First-principles data

At the r²SCAN level, P on Si's site with added H near the interface of HfO2/SiO2 on Si(001) (7.2 Å deep in Si, interface 1, top SiO2/Si(001) interface) (remark: one site in one model; a metastable level in HSE06; the passivant doesn't stay bonded at the defect; the same calculation in HSE06 missed its lab check) shows an ε(+2/+1) − E_VBM, Si of 0.16 eV and an ε(+1/0) − E_VBM, Si of 0.06 eV.